Computed values

Formula	Symmetry	Theory	ΔEf [eV atom⁻¹]
Sn5SSe2Te2	Imm2	PET-MAD-S 1.6 (machine-learned potential)	-0.34
tetragonal BaTiAu4Al4	P4mm	PET-OMat-S (machine-learned potential)	-0.42